r²SCAN predicts that ScInGa₂B₄N₈ [No. 5] (remark: doubtful: it includes the strain energy of another functional's geometry) has an energy relative to the composition-weighted average of InGaB₂N₄ and ScGaB₂N₄ in their I-4 forms of 4.088 meV/atom.